{"compound": "GST-124 (GeSb2Te4)", "space_group": "R-3m", "system": "(10-11) surface, 7.3 Å thick film", "method": "PBEsol", "work function Φ [eV]": 4.57}
{"compound": "Zr4CN3", "space_group": "Pm-3m", "system": "neutral Zr vacancy (VZr) (next to 2 C and 4 N), 32-atom simulation cell, with respect to the elemental phases", "method": "r2SCAN", "remark": "doubtful: it includes the strain energy of another functional's geometry", "formation energy [eV]": 4.40}
{"compound": "alpha-quartz GeO2", "space_group": "P3221", "experiment": "formation enthalpy -131.7 kcal/mol (quartz type)", "method": "PBEsol", "E_f [eV atom⁻¹]": -1.68}
{"compound": "CsGeBr2Cl", "space_group": "Cm", "system": "(010) surface, 12.0 Å thick film", "method": "PBE+D3(BJ)", "γ_surf [J m⁻²]": 0.24}